Simulation summary

CGdSn (P4/nmm), on the lattice of GdSnO by DFT-r2SCAN (remark: doubtful) => spin polarisation near the Fermi level 11.85 %
Co3CuW2 (R-3m), on the lattice of Nb2Co3Cu by DFT-r2SCAN => spin polarisation near the Fermi level -30.66 %, largest spin moment on one atom 1.961 μB
Br3IMo2O2 (P1) by DFT-r2SCAN => spin polarisation near the Fermi level 15.15 %
CrInO2 (R-3m), +1.5% biaxial strain in the (11-20) plane, other dimensions held by DFT-PBEsol (remark: doubtful) => spin polarisation near the Fermi level 70.37 %
AgBiEu (P6_3mc) by DFT-PBEsol => spin polarisation near the Fermi level 97.86 %, largest spin moment on one atom 6.873 μB
Ca2MoCuN2 (Pmmm) by DFT-PBEsol (remark: doubtful: it relaxed to a cell whose proportions differ from the given one's by over 8%) => spin polarisation near the Fermi level -35.81 %, shear modulus (Hill average) 55.01 GPa, Young's modulus (Hill average) 139.5 GPa, Drude plasma energy (mean over directions) 4.128 eV, resistivity times mean free path, ρλ (mean over directions) 12.90 10⁻¹⁶ Ω m², Poisson's ratio (Hill average) 0.268
PdV (Pm-3m) by DFT-HSE06 (remark: doubtful) => spin polarisation near the Fermi level 42.52 %
MnIrCo4 (F-43m) by DFT-r2SCAN (remark: doubtful: two programs disagree under PBEsol) => spin polarisation near the Fermi level -63.89 %
Cr6N2PdPt (Fm-3m), +2.25% shear strain between [001] and [110] by DFT-PBEsol (remark: doubtful) => spin polarisation near the Fermi level 5.11 %, shear stress 3.073 GPa
Eu4AgAs (Cmmm) by optB88-vdW+U => spin polarisation near the Fermi level 28.80 %, largest spin moment on one atom 6.823 μB
CoMn2Sn (F-43m), +1% biaxial strain in the (111) plane by DFT-r2SCAN (remark: doubtful: the run may have ended in a false, metastable or unconverged electronic or spin state) => spin polarisation near the Fermi level 67.96 %, largest spin moment on one atom 3.926 μB
Lu3Ni2O6 (I4/mmm), on the lattice of La3Ni2O6 by DFT-r2SCAN (remark: doubtful) => spin polarisation near the Fermi level -47.35 %, largest spin moment on one atom 0.706 μB
CoFe7N2 (I4/mmm) by DFT-PBEsol => spin polarisation near the Fermi level -18.27 %, shear modulus (Hill average) 96.29 GPa, Young's modulus (Hill average) 251.7 GPa, elastic constant C11 329.9 GPa, elastic constant C12 172.7 GPa, elastic constant C13 142.4 GPa
TiCr2CN2 (P3m1) by DFT-r2SCAN => spin polarisation near the Fermi level -46.32 %, largest spin moment on one atom 0.333 μB
C5Hf3NV3 (P4/mmm) by mTASK (remark: doubtful) => spin polarisation near the Fermi level 62.66 %
CoCu2In2 (P3m1), at 4 GPa by MVS (remark: doubtful) => spin polarisation near the Fermi level -54.55 %, largest spin moment on one atom 1.343 μB
Fe3IrN (Pm-3m) by DFT-PBEsol => spin polarisation near the Fermi level -10.74 %, highest zone-centre vibration of the computed cell 641.8 cm⁻¹, largest spin moment on one atom 2.059 μB
spinel CuGa2O4 (Fd-3m) by r2SCAN+D3(BJ)-ATM => spin polarisation near the Fermi level -97.25 %, largest spin moment on one atom 0.660 μB
CoHg2Ni (P4/mmm) by DFT (LDA) (remark: not the ground state) => spin polarisation near the Fermi level -58.10 %
Fe4Ge3SiY2 (Amm2) by DFT-PBEsol (remark: doubtful) => spin polarisation near the Fermi level -29.31 %
Y2TiIn2 (Immm) by DFT-PBEsol => spin polarisation near the Fermi level 10.60 %, shear modulus (Hill average) 33.52 GPa, Young's modulus (Hill average) 86.71 GPa, Drude plasma energy (mean over directions) 2.123 eV, resistivity times mean free path, ρλ (mean over directions) 28.60 10⁻¹⁶ Ω m², Poisson's ratio (Hill average) 0.293
TiCoGe (P-62m) by BEEF-vdW => spin polarisation near the Fermi level 16.25 %, largest spin moment on one atom 0.380 μB
Ni2Pt7 (P-31m), at 5 GPa by DFT (LDA) (remark: doubtful) => spin polarisation near the Fermi level -37.52 %
Br3ClF4K2Ti2 (I4mm) by DFT-r2SCAN => spin polarisation near the Fermi level 99.64 %, largest spin moment on one atom 0.793 μB, energy of mixing from KTiF2Cl2 and KTiF2Br2 in the P4/mmm structure 2.068 meV/atom